Computed values

| crystal | space group | method | elastic constant C44 [GPa] | highest zone-centre vibration of the computed cell [cm⁻¹] | Poisson's ratio (Hill average) | longitudinal speed of sound in a polycrystal [km/s] | transverse speed of sound in a polycrystal [km/s] | elastic Debye temperature [K] |
|---|---|---|---|---|---|---|---|---|
| Pt2Ag7 | P-62m | PET-OMAD-S (machine-learned potential) | 16.83 | 179.7 | 0.391 | 3.749 | 1.588 | 210.7 |